DFT results

r2SCAN+rVV10 gives SrCaS₂O₈ in R3̄ a reciprocal of the direction-averaged inverse hole effective mass of 2.815 m_e.